We ran r2SCAN meta-GGA on ordered HfSi1.5Ge0.5C2 (R3m, No. 160) (at 6 GPa) and found that its lowest optical phonon at the zone centre (negative if imaginary) is 38.89 cm⁻¹.
When MoIrNiZn (I-4m2) is calculated with DFT (PBEsol), the lowest optical phonon at the zone centre (negative if imaginary) is 133.3 cm⁻¹, the resistivity from phonons at 300 K (in the basal plane) is 24.60 μΩ cm, the resistivity from phonons at 300 K (along c) is 56.06 μΩ cm, the electron-phonon coupling constant λ is 0.387 and the electrons' mean free path at 300 K is 4.180 nm.
When Ca4PbTe5 (I4/mmm, No. 139) is calculated with HSE06 hybrid DFT, the lowest optical phonon at the zone centre (negative if imaginary) is 28.87 cm⁻¹.
We ran PET-MAD-S 1.6 (machine-learned potential) on Na4BaP2 (R-3m, No. 166) (constrained to the Na4RaP2 lattice) and found that its lowest optical phonon at the zone centre (negative if imaginary) is 61.78 cm⁻¹.
We ran SevenNet-l3i5 (machine-learned potential) on Sr2CuZnO4 (P4/mmm) and found that its lowest optical phonon at the zone centre (negative if imaginary) is 44.68 cm⁻¹.
When Ba3Ga2O6 (I4/mmm, No. 139) is calculated with SevenNet-0 (machine-learned potential), the lowest optical phonon at the zone centre (negative if imaginary) is 61.58 cm⁻¹.
We ran HISS on TaGa2Al3 (P-4m2, No. 115) (constrained to the HfGa2Al3 lattice) and found that its lowest optical phonon at the zone centre (negative if imaginary) is 99.07 cm⁻¹.
When BaPbBO3Br (P3) (-1.2% biaxial strain in the (0001) plane) is calculated with r2SCAN meta-GGA, the lowest optical phonon at the zone centre (negative if imaginary) is 43.97 cm⁻¹, the mean electronic relative permittivity is 3.147, the long-wavelength refractive index (mean over directions) is 1.774 and the birefringence (extraordinary less ordinary index) is -0.015.
When Fe2Bi2O7 (C2/m) is calculated with r2SCAN meta-GGA (remark: doubtful), the lowest optical phonon at the zone centre (negative if imaginary) is -53.39 cm⁻¹.
We ran AM05 on chalcopyrite AgTlSe2 (I-42d) and found that its lowest optical phonon at the zone centre (negative if imaginary) is 26.37 cm⁻¹.
When MgCdSnS3 (P3m1, No. 156) is calculated with HSE06 hybrid DFT, the lowest optical phonon at the zone centre (negative if imaginary) is 55.99 cm⁻¹.
When ordered Ga0.5Al0.5Te0.125Se0.875 (P3m1, No. 156) is calculated with r2SCAN+D3(BJ)-ATM, the lowest optical phonon at the zone centre (negative if imaginary) is 12.26 cm⁻¹, the mean electronic relative permittivity is 6.500 and the long-wavelength refractive index (mean over directions) is 2.549.
We ran HSE06 hybrid DFT on RuMoSi4C6 (P3m1) and found that its lowest optical phonon at the zone centre (negative if imaginary) is 77.15 cm⁻¹.
When KAgO2 (Pmmm) is calculated with vdW-DF-C09, the lowest optical phonon at the zone centre (negative if imaginary) is 105.6 cm⁻¹.
We ran PET-MAD-S 1.6 (machine-learned potential) on CaAg2InS4 (I-42m) and found that its lowest optical phonon at the zone centre (negative if imaginary) is 32.01 cm⁻¹.
When ordered Ba0.5Ca0.5Au2Si2 (Cmmm, No. 65) is calculated with MACE-MPA-0 (machine-learned potential), the lowest optical phonon at the zone centre (negative if imaginary) is 32.72 cm⁻¹.
When MgMoCu2 (P4/mmm) is calculated with DFT (PBEsol), the lowest optical phonon at the zone centre (negative if imaginary) is 141.5 cm⁻¹.
When ordered CdS0.25Se0.25Te0.5 (P-42m, No. 111) is calculated with r2SCAN meta-GGA, the lowest optical phonon at the zone centre (negative if imaginary) is 39.41 cm⁻¹.
When ScBiOS2 (Ima2, No. 46) is calculated with r2SCAN meta-GGA, the lowest optical phonon at the zone centre (negative if imaginary) is -81.43 cm⁻¹, the mean electronic relative permittivity is 9.575 and the long-wavelength refractive index (mean over directions) is 3.094.
We ran optB88-vdW on MgSnO3 (P21/m, No. 11) (uniaxial strain ∥ [010]: -2.4%) and found that its lowest optical phonon at the zone centre (negative if imaginary) is 85.79 cm⁻¹.
When ZrSn2O6 (P-31m, No. 162) is calculated with DFT (PBEsol), the lowest optical phonon at the zone centre (negative if imaginary) is 99.10 cm⁻¹, the mean electronic relative permittivity is 4.800, the mean lattice thermal conductivity at 300 K is 15.91 W/(m K), the lattice thermal conductivity across the c axis at 300 K is 16.42 W/(m K), the lattice thermal conductivity along the c axis at 300 K is 14.89 W/(m K) and the mean lattice thermal conductivity at 300 K with a single isotope of each element is 16.34 W/(m K).
When Pt2AgZn (Pmmm) is calculated with DFT (PBEsol), the lowest optical phonon at the zone centre (negative if imaginary) is 76.07 cm⁻¹.
We ran DFT (PBEsol) on Pb2CdSSe2 (P-3m1) and found that its lowest optical phonon at the zone centre (negative if imaginary) is 49.25 cm⁻¹.
When Cu3Au-type Pt3Cd is calculated with r2SCAN meta-GGA, the lowest optical phonon at the zone centre (negative if imaginary) is 110.9 cm⁻¹, the electron-phonon coupling constant λ is 0.472 and the electrons' mean free path at 300 K is 6.615 nm.